Simulation summary

Formula & Symmetry & Functional & Remark & ΔE$_{mix}$ vs. I4/mmm In and I4/mmm Ge [meV/atom] \\
\hline
tetragonal GeIn & P4/mmm & DFT-r2SCAN & doubtful: the k-mesh, or the interpolation on it, may be too coarse & 19.93 \\